Calculated properties

| compound | case | functional | remark | result |
|---|---|---|---|---|
| W(110) whose terrace holds 0.9 F atoms per nm² | etch step *WO2F + *F → WO2F2(g) (the W is an adatom, and takes F from the terrace), cell area 1.13 nm² | rev-vdW-DF2//r2SCAN+rVV10 | not checked against measurements; a higher saddle may lie on the way; the saddle may be that of another motion | activation barrier 0.18 eV; reverse barrier (from the adsorbed products) 0.23 eV; overall barrier (largest rise from any state to a later one, desorption included) 3.85 eV |
| AlMe2(OiPr) adsorbed on bare monoclinic HfO2(001) | coverage 0.95 per nm², reacted: split into AlC4H10O (on Hf and O) and CH3 (on Hf), 1 Al-C bond opened | HSE06-D3//r2SCAN+rVV10 | not checked against measurements; counts from the monomer, though the vapour can be largely dimers; the surface is metastable, as it has a lower form; other products may be lower | reactive adsorption energy from the gas (negative if exothermic) -4.81 eV |
| Ga vacancy near the GaN(0001)/HfO2 interface | 4.2 Å into the GaN from interface 2 (N-face (000-1) GaN against HfO2), site bonded to 4 N | HSE | one site in one model; this method missed its lab check | transition level above valence band of amorphous HfO2 (-2/-3) 2.66 eV; transition level below conduction band of amorphous HfO2 (-2/-3) 2.89 eV |
| F on O's site in amorphous Ga-Zn oxide (Ga:Zn = 1:1) | at an O site originally bonded to Ga at 1.86 Å, Ga at 1.87 Å, Zn at 1.93 Å | HSE06 (relaxed in HSE06) | a learned potential made the glass; not checked against measurements; one site in one model | Fermi level, counted upwards from the conduction band minimum, at which the ion takes two electrons and parts into a neutral O vacancy and a distant ion (charge +1) -0.27 eV |
| tetragonal germania | point defect Pd_i | G0W0 from r2SCAN + r2SCAN relaxation energies | a lower state may be missing; less sure for a partly filled d or f shell; the host's gap may be too narrow; not converged with the cell's size; not checked against measurements | transition level above valence band (+2/+1) 2.76 eV; transition level above valence band (+1/0) 3.25 eV |
| W:MgZnO2 (Pmc2₁) at [W] = 6.6×10²⁰ cm⁻³, i.e. 3.12% of the Mg sites | ordered alloy, periodic array of neutral dopants, at the undoped r2SCAN lattice, site symmetry m | r²SCAN | not checked against measurements; another form is close in energy, and other methods may prefer it | mean linear lattice strain if the cell were freed 0.253 %; lattice strain along a if the cell were freed 0.236 %; lattice strain along b if the cell were freed 0.161 %; lattice strain along c if the cell were freed 0.363 %; linear lattice strain per dopant density 3.83 Å³; computed change in the band gap from the dopants' lattice strain alone -0.025 eV |
| clean Ge(100)-p(2×2) surface with asymmetric dimers | Hf atom (in C6H18HfN3; bonded to 2 N and 2 H, and to 2 Ge of the surface) of the adsorbed product of the step Hf(NMe2)3* → Hf(NMe2)2* + NMe2* (earlier: Hf(NMe2)4 dissociates at its bond to NMe2), 0.78 nm⁻² coverage | r2SCAN+rVV10 | the product may have lower forms | height above the adsorbate-free surface's top heavy atom 0.8 Å |
| cubic zinc telluride | point defect H_i, charge +1, C3v symmetry, local vibrational mode: the highest of 2, mainly a stretch of Te-H | PBEsol at r2SCAN's lattice | - | harmonic wavenumber (64-site cell, one k-point) 1824 cm-1 |